First-principles data

| crystal | symmetry | system | functional | minimum optical phonon frequency ω$_{min}$ at the Γ point (imaginary modes negative) [cm^-1] |
|---|---|---|---|---|
| zinc-blende GaAs | F-43m | -1% biaxial strain in the (001) plane | SevenNet-0 (machine-learned potential) | 218.7 |